DFT results

Formula	Space group	Method	ΔH_f [eV atom⁻¹]
Ca5Cu2O12Rh2	#1	r2SCAN	-1.93
AmPRbS4	#11	r2SCAN+rVV10	-1.29
Mg6Sc2Y	#191	r2SCAN	-0.02
Ac2K3PmS6	#12	r2SCAN+rVV10	-2.17
CeI6Na3	#5	r2SCAN+U	-1.58
CoMgSn	#62	r2SCAN	-0.04
CsSrCrS4	P21/m	r2SCAN+rVV10	-1.37
C2H8Cl3CuN	#2	r2SCAN+rVV10	-0.47